Computed values

GGA-PBEsol run on In3AlN4 [Cm], +1.5% biaxial strain in the (001) plane finished: hole mass (harmonic mean over directions) = 0.198 m_e, energy relative to the unstrained cell = 4.465 meV/atom, mean in-plane stress, positive in tension = 3.379 GPa